We ran RPBE//rev-vdW-DF2 on Ru(CH3CH)Cp(CO)2 adsorbed on Ru(10-11) (remark: the same calculation in rev-vdW-DF2 missed its lab check; some starts fell apart, so it may be short-lived) and found that its energy of formation from Ru(s), CH₄(g), H₂O(g) and H₂(g) is 10.80 eV.

We ran r2SCAN+rVV10//rev-vdW-DF2 on Rh(CH₂CHCH)(CO)₂ on Si-terminated RhSi(011) in the MnP structure, indexed with b < a < c (remark: the same calculation in rev-vdW-DF2 missed its lab check) and found that its energy of formation from Rh(s), CH₄(g), H₂O(g) and H₂(g) is 5.77 eV.